Calculated properties

Se substituting for S (5-fold site) in Na3POS3 (Cmc21) (4.17% Se) was studied in EV93, where its calculated maximum gap around the Fermi energy equals 3.323 eV and its calculated occupied-unoccupied gap equals 3.323 eV.
A tellurium substitutional on arsenic (Te_As) in Be2Si2P3As (#5) (1 in every 6 substituted) was studied in r2SCAN, where its energy of substitution equals 1.64 eV.
A gadolinium substitutional on barium (Gd_Ba) (10-fold site) in barium iridium trioxide (#15) (1 in every 6 substituted) was studied in HSE06, where its density of electronic states g(E) within roughly 0.4 eV on either side of the Fermi level equals 0.092 states/eV per atom, its DOS spin polarization near EF equals -31.78 %, its net spin magnetic moment per cell equals 8 μB and its maximum local spin moment equals 6.957 μB.
Within HISS, a neutral vacancy on the yttrium sublattice (V_Y) in YCuSi (#129) (supercell size: 24 atoms) is found to have a density of electronic states g(E) within roughly 0.4 eV on either side of the Fermi level of 0.262 states/eV per atom.